DFT results

Within r²SCAN+SOC, trigonal Ba2Ag (10-10) [P-3m1] (thickness t = 12.3 Å) is found to have an E_vac − E_F of 2.26 eV. Within r2SCAN meta-GGA, the (100) surface of TiAl2 [Pmmn] (6.2 Å film) is found to have an E_vac − E_F of 3.69 eV. monoclinic Ti2TaW2Mo4 (1 0 0) [C2/m] (thickness t = 12.7 Å) was studied in rVV10, where its E_vac − E_F equals 4.46 eV. Within optPBE-vdW, hexagonal Pt2B (10-11) [P63/mmc] (thickness t = 9.8 Å) is found to have an E_vac − E_F of 5.26 eV. Within DFT (PBEsol), rhombohedral Fe5Co2 (0001) [R-3m] (thickness t = 11.3 Å) is found to have an E_vac − E_F of 4.01 eV. tetragonal Mg6AuGa (1 0 0) [I4/mmm] (thickness t = 4.9 Å) was studied in r2SCAN meta-GGA, where its E_vac − E_F equals 3.90 eV. A (0001)-oriented film of MoRu2 (≈13 Å thick, Ru → Co substitution at the outermost Ru sites) was studied in r2SCAN meta-GGA (remark: doubtful), where its E_vac − E_F equals 4.19 eV. Within WC, orthorhombic LaAuGaAl2 (1 0 0) [Imm2] (thickness t = 4.3 Å) is found to have an E_vac − E_F of 3.87 eV.